First-principles data

WRhO₅ (Pmma) was studied in PBEsol, where its mean density of states in a window of roughly ±0.4 eV centred on EF equals 0.343 states/eV per atom, its spin polarization ratio near the Fermi energy equals 6.69 % and its highest spin moment of any atom equals 0.124 μB.
The neutral niobium vacancy in Mo₂NbTi (Fm3̄m) (32-atom simulation cell) was studied in r2SCAN, where its mean density of states in a window of roughly ±0.4 eV centred on EF equals 1.001 states/eV per atom.
Substitutional selenium on the tellurium site (site 4 of 5) in Zn₃Cd₂Te₅ (R3m) (substitution level 1/20) was studied in HSE06 (remark: doubtful: it includes the strain energy of another functional's geometry), where its ΔE_sub equals -0.23 eV.
Within SevenNet-0 (machine-learned potential), a neutral native calcium interstitial in AlZn₇Ca₂ (P4̄m2) (30-atom simulation cell, with respect to the elemental phases) is found to have a defect formation energy of 1.74 eV.
Within r2SCAN, the (311) surface of BaB6 (Pm-3m) (3.8 Å film) is found to have a calculated energy band gap of 0.00 eV.
Within PBEsol+DMFT, a (110) thin film of RhMnHf₂ (around 9 angstroms thick, outermost manganese swapped out for iridium) is found to have a largest screened d-shell local moment in the paramagnetic phase of 0.250 μB, a largest instantaneous d-shell magnetic moment of 1.842 μB and a mass enhancement m*/m of 1.088.
The (110) surface of Ta2SnO6 (C2/m) (10.6 Å film) was studied in HISS+SOC (remark: doubtful: the cells may differ in a second way, such as a distortion that only some of them made, so their differences needn't come from the stated change), where its calculated minimum direct band gap equals 4.152 eV.
The (110) surface of Sr5N2S2 (C2/m) (13.4 Å film) was studied in LDA, where its electron affinity (EA) equals 2.79 eV.
In₆Ir₄Ba (I4̄2m) was studied in PBEsol, where its E_f equals -0.19 eV atom⁻¹.
A (100) thin film of Ni₈Nb (film thickness ~11 Å, {110}-oriented with respect to the parent cubic axes, Co in place of the outermost Ni) was studied in HSEsol (remark: doubtful), where its work function Φ equals 4.19 eV.
Within TPSSh, substitutional manganese on the technetium site in TcCa₂LiH₆ (Fm3̄m) (substitution level 1/4) is found to have a calculated largest energy gap near the Fermi level of 2.697 eV and a calculated energy gap between occupied and unoccupied states of 2.697 eV.
Within LDA, substitutional phosphorus on the carbon site in FeMnCs₂C₆N₆ (I4/mmm) (substitution level 1/12) is found to have a mean density of states in a window of roughly ±0.4 eV centred on EF of 0.240 states/eV per atom, a spin polarization ratio near the Fermi energy of -48.22 %, a total spin moment ms of the cell of 0.996 μB and a highest spin moment of any atom of 0.859 μB.